Compound  Symmetry  Method  Result
Ag$_{3}$NiMg$_{4}$  P4/mmm, #123  DFT (r2SCAN)  avg. Bader charge (Mg) 1.55 e; avg. Bader charge (Ni) -1.77 e; avg. Bader charge (Ag) -1.48 e
yttrium fluoroselenide  Cmcm, #63  r2SCAN+SOC  hole-band spin splitting 0.00 meV; valence-band spin-splitting coefficient α 0.00 eV Å; SOC-induced conduction-band spin splitting 0.00 meV; conduction-band spin-splitting coefficient α 0.00 eV Å
Co$_{8}$VY$_{3}$  R3m, #160  DFT (r2SCAN)  volume 15 Å^3/atom
CsLiRe2O8  P-3m1  DFT (r2SCAN)  avg. Bader charge (Cs) 0.92 e; avg. Bader charge (Li) 0.93 e; avg. Bader charge (Re) 2.92 e; avg. Bader charge (O) -0.96 e
Ag$_{2}$La$_{6}$N  P2$_{1}$/c, #14  DFT (r2SCAN)  enthalpy of formation -0.5 eV/atom
PtCoFe$_{2}$  P4/mmm, #123  DFT (r2SCAN)  g(E$_{F}$) 0.46 per eV per atom
Ca4AgIn3  P4/mmm  DFT (r2SCAN)  principal EFG component V$_{zz}$ at the Ag site -0.92 ×10²¹ V/m²; (V$_{xx}$ − V$_{yy}$)/V$_{zz}$ at the Ag site 0.00
Fe$_{4}$MgY  F$\bar{4}$3m, #216  DFT (r2SCAN)  enthalpy of formation 0.1 eV/atom
AlMgSc  P6$_{3}$/mmc, #194  DFT (r2SCAN)  ε$_{2}$^inter(0.5 eV) 48; ε$_{2}$^inter(0.75 eV) 52; ε$_{2}$^inter(1 eV) 31; ε$_{2}$^inter(1.25 eV) 22; ε$_{2}$^inter(1.5 eV) 21; ε$_{2}$^inter(2 eV) 13
Mg8Ga3Sn2  Cmmm  DFT (r2SCAN)  enthalpy of formation -0.1 eV/atom
Pt$_{14}$NiCr  P4/mmm, #123  DFT (r2SCAN)  N_3d(E$_{F}$) of Cr in states/(eV·Cr atom) 1.58; N_3d(E$_{F}$) of Ni in states/(eV·Ni atom) 1.35; N_5d(E$_{F}$) of Pt in states/(eV·Pt atom) 1.26
Ag$_{4}$Ti  I4/m, #87  DFT (r2SCAN)  second-order elastic constant C$_{11}$ 155 GPa; second-order elastic constant C$_{12}$ 79.2 GPa; second-order elastic constant C$_{13}$ 97.3 GPa; second-order elastic constant C$_{33}$ 137 GPa; second-order elastic constant C$_{44}$ 65.0 GPa; second-order elastic constant C$_{66}$ 50.4 GPa
Pu$_{2}$KCs$_{3}$Br$_{9}$  P$\bar{1}$, #2  r2SCAN+U  principal EFG component V$_{zz}$ at the K site -0.53 ×10²¹ V/m²; (V$_{xx}$ − V$_{yy}$)/V$_{zz}$ at the K site 0.09; absolute value of eQV_zz/h at the potassium nucleus 0.771 MHz; K NQR frequency ν$_{NQR}$ (highest line) 0.386 MHz
FeRb$_{2}$I$_{4}$  P2$_{1}$, #4  r2SCAN+U+rVV10  net spin moment 0.0 Bohr magnetons per atom
PtPd$_{9}$La$_{3}$B$_{2}$  P$\bar{3}$m1, #164  DFT (r2SCAN)  volume 18 Å^3/atom
Sr$_{6}$Si$_{2}$Bi  Immm, #71  DFT (r2SCAN)  interstitial electron count per f.u. 1.04
La3Au4In7  C2/m  DFT (r2SCAN)  N_5d(E$_{F}$) of La in states/(eV·La atom) 0.63; N_4f(E$_{F}$) of La in states/(eV·La atom) 0.086; N_5d(E$_{F}$) of Au in states/(eV·Au atom) 0.071; N_5s(E$_{F}$) of In in states/(eV·In atom) 0.050; N_5p(E$_{F}$) of In in states/(eV·In atom) 0.28
Zn$_{3}$TeSe$_{2}$  Cc, #9  r2SCAN+rVV10  second-order elastic constant C$_{11}$ 107 GPa; second-order elastic constant C$_{12}$ 43.2 GPa; second-order elastic constant C$_{13}$ 35.7 GPa; second-order elastic constant C$_{22}$ 106 GPa; second-order elastic constant C$_{23}$ 36.0 GPa; second-order elastic constant C$_{33}$ 113 GPa
Mn$_{12}$Ti  P$\bar{4}$m2, #115  DFT (r2SCAN)  on-site magnetic moment m_Ti 1.22 μB
C$_{13}$H$_{7}$Cl$_{3}$O$_{3}$  P$\bar{1}$, #2  r2SCAN+rVV10  density-of-states mass of conduction electrons 6.9 mₑ; N$_{C}$ (300 K) 4.5e+20 cm⁻³; energy offset of the second conduction band from the first 0.30 eV; hole effective mass 7.9 mₑ; m$_{h}$* (DOS) 6.2 mₑ; effective density of states for holes at T = 300 K 3.9e+20 cm⁻³
RuNa$_{3}$O$_{5}$  P3$_{1}$21, #152  r2SCAN shifted to the HSE06 gap  calculated onset–gap separation (E$_{onset}$ − E$_{gap}$) 0.01 eV; direct absorption onset at α = 10 μm⁻¹ 2.10 eV; direct absorption coefficient at 589 nm 13 per μm; maximum theoretical PV efficiency for a 0.5-micrometer-thick absorber (direct absorption only) 19.8 %
Al$_{3}$ZnLa$_{2}$  Fmmm, #69  DFT (r2SCAN)  L* (CIELAB colour) 78; redness (a*) 2; CIELAB yellow-blue coordinate b* 2; CIELAB chroma C* 2
Bi$_{2}$MgSr  P4/nmm, #129  r2SCAN+rVV10  volumetric mass density 6.96 g cm⁻³
CuPtNi$_{2}$  I4/mmm, #139  DFT (r2SCAN)  N_3d(E$_{F}$) of Ni in states/(eV·Ni atom) 1.04; N_5d(E$_{F}$) of Pt in states/(eV·Pt atom) 0.50; N_3d(E$_{F}$) of Cu in states/(eV·Cu atom) 0.23